DFT results

| crystal | system | functional | remark | free-surface segregation energy from an interstitial site in bulk Cu (negative if bound) (solute on the W fracture surface) [eV] |
|---|---|---|---|---|
| O solute atom at a CSL interface of Cu(111) and W(110) | one solute atom per 1.11 nm², matched at 10:8 surface cells, rotated by 5.3°, W strained by -0.3% and -2.3% | r2SCAN meta-GGA | not checked against measurements; an idealized interface, with no sites tried inside the W; the conductor would break within itself first | -4.31 |